Simulation summary

* otherwise H-covered Si(110), reaction CH3* + H* → CH4(g) (recombinative desorption) at two top atoms that face each other across a trough (Ge-CH3 and Ge-H), 1.25 nm² cell: HSE06-D3(BJ)//r2SCAN+rVV10 with a ωB97M-V cluster correction (remark: r2SCAN+rVV10 missed its lab check on barriers; a state with two lone dangling bonds may have a lower, spin-polarized form) activation barrier (from the start of the path) 2.78 eV
* a single Zn adatom on monolayer WS2: rev-vdW-DF2 (remark: the same calculation in r2SCAN+rVV10 missed its lab check on barriers) hopping diffusion barrier in the easiest direction 0.009 eV
* IrSi (Pnma), interstitial Ga: r²SCAN (remark: not checked against measurements; it pushes an atom of Si off its site) solution energy (against bulk Ga) 1.94 eV
* outward H diffusion at NiAl(100) (Al-terminated), most weakly held atom of an adsorbed H layer, 10.6 atoms per nm² (7 per cell), remainder left on the surface, deeper minimum (2.15–4.3 Å) to shallower minimum (≤ 2.15 Å), both lowest-energy sites, tunneling ignored: r2SCAN+rVV10 + harmonic transition-state theory on rescaled rev-vdW-DF2 geometries and vibrations (remark: not checked against measurements) log10 of the rate constant in s⁻¹ (200 °C) 6.7, log10 of the rate constant in s⁻¹ (300 °C) 7.8, log10 of the rate constant in s⁻¹ (400 °C) 8.6
* interstitial hydrogen in amorphous tin zinc oxide (Sn:Zn = 1:1), structure 2, 155 atoms per cell, EF = EC, μ = ½E(H2): HSE06 (relaxed in HSE06) (remark: a learned potential made the glass; not checked against measurements; corrected for the glass's own relaxation) formation energy at the most stable site (charge -1, counting only the hydride at -1) 0.54 eV
* hexagonal gallium(III) nitride, Si–Fe complex (Si_Ga–Fe_Ga), charge +1, spin 5/2, about C1 symmetry, nucleus: Ga with 4 N at 1.94 to 1.96 Å, 3.2 Å from the atom with the most spin: HSE06 (remark: the isotropic part lacks core polarization) principal ⁶⁹Ga hyperfine value (smallest in size) 4.58 MHz, principal ⁶⁹Ga hyperfine value (middle in size) 5.29 MHz, principal ⁶⁹Ga hyperfine value (largest in size) 7.99 MHz
* metal-ferroelectric-metal stack of (001)-oriented Pca2_1 HfO2 and Co-terminated CoSi2(001) at zero bias, 8-cation-layer film, CaF2-type CoSi2 electrodes strained to the film's lattice, monodomain, sharp interfaces, polarization referenced to the cubic fluorite phase: PBEsol on r2SCAN+rVV10 geometries (remark: the same calculation in r2SCAN+rVV10 missed its lab check; the electrode is strained by up to 5.6%; includes any change in the interface's bonding) change in the electron barrier on polarization switching (pointing away from the electrode minus toward it) -1.51 eV
* NbSi2 (P6222), Ag migration by the vacancy mechanism, on Si's site, paired with a vacancy of Si: optB86b-vdW on r2SCAN geometries (remark: not checked against measurements; activation energies built on it missed their lab check) migration barrier (along [001]) 0.85 eV, upper bound on the migration barrier (in all three dimensions) 1.11 eV, top of the highest hop in which the guest moves (above the lowest guest-vacancy pair) 0.51 eV
* Zn2SnO4 (P4122) doped with Sb on 3.12% of the Zn sites (7.7×10²⁰ cm⁻³), neutral impurity under periodic boundary conditions, site surrounded by 4 O, site-symmetry group 2, cell held at the undoped r2SCAN lattice, without spin-orbit coupling: r²SCAN (remark: the same calculation in HSE06 missed its lab check) optical effective mass of the electrons 0.441 m_e, unscreened plasma energy 1.55 eV
* monoclinic hafnia (P2_1/c, No. 14), Ta–N complex (Ta_Hf–N_O), charge -1, spin 1/2, on the O site with 4 Hf at a mean 2.20 Å, about C1 symmetry, nucleus: Hf with 7 O at 2.05 to 2.24 Å, 3.44 Å from the atom with the most spin: DD-PBE0 on HSE06 geometries (remark: hardly checked against measurements for such a metal; the isotropic part lacks core polarization) isotropic ¹⁷⁷Hf hyperfine coupling a 19.7 MHz, axial ¹⁷⁷Hf hyperfine coupling b (A∥ = a + 2b) -0.40 MHz
* indium zinc oxide (amorphous, 2 In per 1 Zn), O atom (bonded to 2 In and 2 Zn at 2.01 to 2.10 Å), quenched sample no. 5, free of defects: HSE06 on r2SCAN geometries (remark: such values missed their lab check; a learned potential made the glass) quadrupole coupling C_Q of ¹⁷O 2.42 MHz
* an antiparallel bilayer of CdI2-type ZnI2 in AbC AcB stacking, sites lettered from the bottom, anions in capitals: rev-vdW-DF2 with spin-orbit coupling (remark: not checked against measurements) mean electrostatic potential at the upper layer's atoms minus the lower's 11.1 mV
* a free-standing (001) film of 6 cation layers cut from antipolar orthorhombic (Pbca) ZrO2, indexed on a 10.1 × 5.3 × 5.1 Å cell, at +3% biaxial strain, bare: r2SCAN+rVV10 (remark: not checked against measurements; it may have no barrier to the lower form; only metastable) surface energy (mean of both faces, relative to the equally strained crystal) 1.8 J/m2, energy relative to the bulk monoclinic (P21/c) phase without strain 644.7 meV per cation, energy above the lowest structure found for this film 63 meV per cation, magnitude of the difference between its faces' vacuum levels 0.01 eV
* reaction TiBr4* → TiBr3* + Br* on Al-terminated γ-TiAl(110) precovered with 3.7 CH3CH(CH2)CH3 per nm², surface cell area 1.37 nm²: harmonic transition-state theory on optB88-vdW//rev-vdW-DF2 (remark: the same calculation in rev-vdW-DF2 missed its lab check on clean surfaces' barriers; the surface itself rearranges; the layer rearranges into a higher form than its reference, and a lower one may exist; may include a further rebuilding of the surface; getting through the layer probably has a higher barrier; no saddle, as the path falls straight to the products; may be too fast, as any rise to the separated fragments isn't counted) log10 of the reaction probability per collision from the gas (300 °C, if the layer doesn't block it) -0.8
* the product complex of the gas-phase ligand exchange ReF6 + Al(C2H5)3 → Re(C2H5)F5 + Al(C2H5)2F, doublet: ωB97X-D3(BJ) entropy at 298 K and 1 bar relative to the separated reactants -198.3 J/(mol K), F-Al distance (additional bond between the two reactants) 1.84 Å, F-Al Mayer bond order (additional bond between the two reactants) 0.55, total Hirshfeld charge on the first reactant's atoms -0.17 e, net spin population on the first reactant's atoms 1.01
* an O vacancy with added H near the interface of Hf0.5Zr0.5O2/SiO2 on Si(001), 0.1 Å into the amorphous Hf0.5Zr0.5O2 from interface 2, the first interface of SiO2 with Hf0.5Zr0.5O2: HISS (remark: one site in one model; the passivant doesn't stay bonded at the defect; includes a wider rearrangement of the stack; its depth differs with its charge; not checked against measurements) binding energy (positive if bound) relative to a free H atom (charge 0 before and after) 1.54 eV, binding energy (positive if bound) relative to a free H atom (charge -1 before and after) 1.66 eV